DFT results

At the hybrid DFT (HSE06) level, a N vacancy in Al$_{3}$GaN$_{4}$ (space group Pmn2$_{1}$) (4b (0.24, 0.66, 0.38)) shows a charge-state transition level (2+/3+) referenced to the VBM of 0.73 eV, a charge-state transition level (2+/3+) under the CBM of 4.23 eV, a charge-state transition level (+/2+) referenced to the VBM of 0.78 eV, a charge-state transition level (+/2+) under the CBM of 4.18 eV, a charge-state transition level (0/+) referenced to the VBM of 3.93 eV and a charge-state transition level (0/+) under the CBM of 1.04 eV.
At the hybrid DFT (HSE06) level, interstitial Sn in BaSnF6 (space group R-3) (remark: further charges may be stable) shows a charge-state transition level (2+/4+) referenced to the VBM of 3.29 eV, a charge-state transition level (2+/4+) under the CBM of 4.56 eV, a charge-state transition level (0/2+) referenced to the VBM of 5.24 eV and a charge-state transition level (0/2+) under the CBM of 2.61 eV.
According to DFT (r2SCAN), a Ti-on-Hf substitution paired with the F interstitial in baddeleyite-type hafnium(IV) oxide (remark: the host may rearrange around Ti_Hf–F_i(0); Ti_Hf–F_i can rearrange into a lower defect) has a charge-state transition level (-/0) referenced to the VBM of 0.67 eV.
At the r²SCAN with HSE06 band edges level, O on P's site in CuAu-ordered InGaP2 (space group P-4m2) (remark: further charges may be stable) shows a charge-state transition level (-/+) referenced to the VBM of 1.02 eV and a charge-state transition level (-/+) under the CBM of 0.73 eV.
At the hybrid DFT (HSE06) level, the Si self-interstitial in KP$_{3}$Si$_{2}$ (space group C2/c) (remark: further charges may be stable) shows a charge-state transition level (2+/3+) referenced to the VBM of 0.14 eV, a charge-state transition level (2+/3+) under the CBM of 1.54 eV, a charge-state transition level (+/2+) referenced to the VBM of 1.19 eV, a charge-state transition level (+/2+) under the CBM of 0.49 eV, a charge-state transition level (0/+) referenced to the VBM of 1.41 eV and a charge-state transition level (0/+) under the CBM of 0.28 eV.
According to hybrid DFT (HSE06), Al on Ge's site in Cu2CdGeSe4 (space group Pmn21) has a charge-state transition level (-/0) referenced to the VBM of 0.05 eV and a charge-state transition level (-/0) under the CBM of 0.89 eV.
According to r²SCAN with HSE06 band edges, a Si-on-N substitution in β-tantalum oxide nitride (space group P2$_{1}$/c) has a charge-state transition level (2+/3+) referenced to the VBM of 2.39 eV and a charge-state transition level (2+/3+) under the CBM of 0.73 eV.
At the hybrid DFT (HSE06) level, a Mg-on-Y substitution in yttrium tetrahydroborate (space group Fm$\bar{3}$c) shows a charge-state transition level (-/+) referenced to the VBM of 3.36 eV and a charge-state transition level (-/+) under the CBM of 2.54 eV.